| crystal | space group | case | theory | result |
|---|---|---|---|---|
| Ti3PoCl7 | P3m1 | - | r²SCAN+U+rVV10 | size of the spin moment per titanium atom with spin-orbit interaction included 0.87 μB; net spin magnetisation including spin-orbit coupling 3.03 μB per formula unit |
| AlCu2La | R-3m | - | r²SCAN | width of the hyperbolic region 0.00 eV; average interband ε₂ between 800 and 2500 nm 34 |
| PtPdNb | Cmcm | - | r²SCAN | reflectivity (450 nm) 52 %; reflectivity (550 nm) 54 %; reflectivity (633 nm) 53 %; reflectivity (650 nm) 53 % |
| NiZn2SeO6 | C2/c | - | r²SCAN+U | computed minimum direct band gap 1.56 eV |
| Al2Pt2CoFeTi2 | P-4m2 | - | r²SCAN | bulk modulus 183 GPa |
| SnNi2Pr2 | Immm | 119Sn nuclear gamma resonance (NGR) spectrum | r²SCAN | δIS (Sn, rel. to CaSnO3 or SnO2) 1.63 mm/s; Sn Mössbauer ΔEQ 0.32 mm/s; Vzz at the Sn nucleus -3.70 ×10²¹ V/m²; electric field gradient asymmetry η at the tin nucleus 0.46 |
| IrMnBiO6 | P42nm | - | r²SCAN+U | ΔHf -1.3 eV atom⁻¹ |
| CrEuPoO6 | P-31c | - | r²SCAN | average Eu Bader charge 2.14 e; average Cr Bader charge 1.98 e; average Po Bader charge 2.86 e; average O Bader charge -1.16 e |